DFT results

With r²SCAN, we obtain for RhNiAl2 (P4/mmm) a phonon-limited resistivity at 300 K of 9 μΩ cm. Calculations on NaO (sodium peroxide) (P-6m2) with r²SCAN (remark: doubtful: two programs disagree under PBEsol) yield a birefringence (extraordinary less ordinary index) of 0.163. Calculations on NaAlPH (P63mc) (at 10 GPa) with HSE yield a calculated smallest direct gap of 3.849 eV. With r2SCAN+D3(BJ), we obtain for Ca4H6BrCl (C2/m) (under biaxial strain of -0.75% in the (010) plane) a lowest optical phonon at the zone centre (negative if imaginary) of 103.7 cm⁻¹, a mean electronic relative permittivity of 4.355 and a long-wavelength refractive index (mean over directions) of 2.087. With PET-OMAD-S (machine-learned potential), we obtain for LiSeSbS (Pm) (on the lattice of LiSeAsS) (remark: without LO-TO splitting) a highest zone-center phonon frequency of 341 cm-1. Calculations on BaCaCuAl (R3m) with SOGGA11 yield a formation energy of -0.3 eV/atom. Calculations on Zr2Nb2VN5 (P3m1) with GGA-PBEsol yield a volume of 11 Å³/atom. Calculations on K4ZnSb2 (R-3m) (+2% (10-10) biaxial strain, out-of-plane dimension fixed) with r²SCAN (remark: doubtful) yield a mean electronic relative permittivity of 4.674 and a long-wavelength refractive index (mean over directions) of 2.162. With r²SCAN, we obtain for MgB2GeN4 (I-42m) (remark: without LO-TO splitting) a highest zone-center phonon frequency of 938 cm-1. Calculations on VWPd2 (Cmmm) with GGA-PBEsol yield a Poisson's ratio (Hill average) of 0.303, a longitudinal speed of sound in a polycrystal of 5.577 km/s, a transverse speed of sound in a polycrystal of 2.963 km/s and an elastic Debye temperature of 406.3 K. With PET-OMat-S (machine-learned potential), we obtain for LaHfAu2Ga2 (P-6m2) a volume of 21 Å³/atom. With HSE06+D3(BJ), we obtain for SiGe3S4Se4 (P1) a volume of 25 Å³/atom. Calculations on In2SiGeO6 (P31m) with r²SCAN yield a formation energy of -1.9 eV/atom. Calculations on InGa5Al2P8 (R3m) with r²SCAN (remark: without LO-TO splitting) yield a highest zone-center phonon frequency of 468 cm-1. Calculations on LaIrCu (Imma) with r²SCAN yield a volume of 18 Å³/atom. With PET-OMAD-S (machine-learned potential), we obtain for InSnSb (P63mc) (+1.2% uniaxial strain along [0001]) a lowest optical phonon at the zone centre (negative if imaginary) of 47.55 cm⁻¹. With GGA-PBEsol, we obtain for KRb3AuICl2 (Pm) a volume of 38 Å³/atom. With PET-OMAD-S (machine-learned potential), we obtain for MgZnTe2 (I-42d) (-0.5% biaxial strain in the (110) plane) an energy relative to the unstrained cell of 0.295 meV/atom and a mean in-plane stress, positive in tension of -0.326 GPa. With PET-MAD-S 1.6 (machine-learned potential), we obtain for Y2AgCu (P4/mmm) a formation energy of -0.3 eV/atom. With GGA-PBEsol, we obtain for RbKCdO2 (I4mm) a formation energy of -1.1 eV/atom. Calculations on anatase titanium dioxide (under biaxial strain of -2% in the (100) plane) with PET-MAD-S 1.6 (machine-learned potential) yield an energy relative to the unstrained cell of 9.026 meV/atom and a mean in-plane stress, positive in tension of -6.674 GPa. With LDA (VWN), we obtain for Y2PdAg (P4/mmm) (remark: doubtful) a density of states within about 0.2 eV of the Fermi level of 0.709 states/eV per atom. With PET-OMat-S (machine-learned potential), we obtain for Nb2FePtSn2 (I-42d) (+3% biaxial strain in the (100) plane) a volume of 20 Å³/atom. Calculations on KRb2TeF (P4/mmm) with N12-SX yield a calculated band gap of 3.1 eV.